Compound  System  Functional  Remark  Total electron-impact ionization cross section at 15 eV [Å²]  Total electron-impact ionization cross section at 20 eV [Å²]  Total electron-impact ionization cross section at 30 eV [Å²]  Total electron-impact ionization cross section at 50 eV [Å²]  Total electron-impact ionization cross section at 70 eV [Å²]  Total electron-impact ionization cross section at 100 eV [Å²]
gaseous SO3  name: sulfur trioxide  binary-encounter-Bethe (BEB) theory on G0W0 levels//ωB97X-D3(BJ)  not checked against measurements  0.125  1.11  3.21  5.41  6.25  6.53
gaseous CrOF3  name: trifluorooxochromium  binary-encounter-Bethe (BEB) theory on G0W0 levels//ωB97X-D3(BJ)  not checked against measurements  0.0582  1.17  3.58  6.21  7.36  7.97
gaseous SiF3O  name: trifluorosiloxy radical  binary-encounter-Bethe (BEB) theory on G0W0 levels//ωB97X-D3(BJ)  not checked against measurements  0.0244  0.703  2.82  5.22  6.26  6.76